trigonal RuPt₂ in P-3m1, no. 164 / DFT (r2SCAN) / lowest optical-branch frequency at the BZ center (negative for an imaginary mode) 75.87 cm^-1
trigonal lithium hexafluorostannate (Li₂SnF₆) in P-31m, no. 162 / SevenNet-0 (machine-learned potential) / V/N 11.4 Å3/atom
rhombohedral HgGeF₆ in R-3, no. 148 / DFT (r2SCAN) / a-axis lattice constant 5.107 Å / unit-cell parameter c 14.24 Å / density 5.998 g/cm³ / average nearest-neighbor distance 1.867 Å
hexagonal Ba₂Ga₃Si in P-6m2, no. 187 / AM05 / density of states within about 0.2 eV of the Fermi energy 0.640 states/eV per atom
tetragonal TiZn in P4/nmm, no. 129, lattice parameters set to TiAg values / r²SCAN+D3(BJ)-ATM / density of states within about 0.2 eV of the Fermi energy 0.857 states/eV per atom
orthorhombic Ca₂PN₃ in Cmc2₁, no. 36 / DFT-PBEsol / V/N 13.6 Å3/atom
CdSrBiAsO6 in R3 / WC (remark: doubtful: it includes the strain energy of another functional's geometry) / E_f -1.54 eV/atom
hexagonal CaCo₃SnGe in P-6m2, no. 187, lattice parameters set to CaRh₃SnGe values / DFT (r2SCAN) (remark: doubtful) / total magnetic moment per atom 0.68 μB/atom